{"formula": "AuCo3Fe8", "sg": "P4/mmm, no. 123", "xc": "DFT-r2SCAN", "energy relative to the most stable decomposition products [meV per atom]": 48, "E_coh [eV atom⁻¹]": 4.66, "DOS at the Fermi level [per eV per atom]": 0.49}
{"formula": "IrSi2(331) slab", "sg": "Fm-3m, no. 225", "xc": "DFT-r2SCAN", "WF [eV]": 4.9}
{"formula": "Br6GeNa2Sn", "sg": "R3, no. 146", "xc": "r²SCAN, of the electrons alone, at long wavelengths", "optical birefringence": 0.004, "index of refraction": 1.980}
{"formula": "Zn3AlPS3", "sg": "R3m", "xc": "DFT-r2SCAN", "magnetization M [μ_B/atom]": 0.0}
{"formula": "HK3Te", "sg": "Pm-3m, no. 221", "case": "temperature: 900, bands: hse06, carriers: holes, doping: 19", "xc": "phonons at Γ and the response to a field (r²SCAN)", "low-frequency dielectric constant used as input to AMSET": 9.3, "effective polar optical phonon energy [meV]": 21}
{"formula": "CuLuO3", "sg": "Pnma, no. 62", "xc": "r²SCAN+U+rVV10", "calculated Kane energy parameter of the lowest vertical band-to-band transition [eV]": 0.44, "calculated energy of the absorption threshold above the fundamental gap [eV]": 0.05}
{"formula": "ScTiN2", "sg": "I41/amd", "xc": "DFT-r2SCAN", "modulus of rigidity (G) [GPa]": 191, "Young's modulus (Y) [GPa]": 457}
{"formula": "Cu2H4MgPd", "sg": "I-42m, no. 121", "xc": "DFT-HSE06", "calculated min. direct gap [eV]": 1.87, "calculated fundamental gap including spin–orbit effects [eV]": 0.82, "density ρ [g/cm³]": 5.94, "energy relative to the most stable decomposition products [meV per atom]": 66}
{"formula": "AlBe4PSe4", "sg": "Cmc21, no. 36", "xc": "DFT-HSE06", "calculated min. direct gap [eV]": 3.84, "calculated fundamental gap including spin–orbit effects [eV]": 3.54, "density ρ [g/cm³]": 3.83, "energy relative to the most stable decomposition products [meV per atom]": 33}
{"formula": "NiPt2V(010) slab", "sg": "Pmmn, no. 59", "case": "spin polarization neglected", "xc": "DFT-r2SCAN", "WF [eV]": 5.2}
{"formula": "HgOs5Ti6", "sg": "P4/mmm, no. 123", "xc": "phonons alone in r²SCAN, at 300 K", "electron mean free path λ at 300 K (r2SCAN) [nm]": 19.4}
{"formula": "InNi2O7Y", "sg": "Imma, no. 74", "xc": "r²SCAN+U", "formation enthalpy [eV atom⁻¹]": -1.7}